DFT results

## solid Ti(C8H14NO2)2(OtBu)2 (C8H14NO2 has SMILES CC1(C)COC(C(C)(C)[O-])=N1), molecular lattice, sp. gr. P21/c, primitive-cell Z = 4, hypothetical packing borrowed from the Zr congener, ordered version of a disordered structure
rev-vdW-DF2 results
mean Ti-O bond length: 1.896 Å
mean Ti-N bond length: 2.293 Å
shortest intermolecular C-H contact: 2.72 Å
shortest intermolecular H-H contact: 2.30 Å
shortest intermolecular O-H contact: 2.68 Å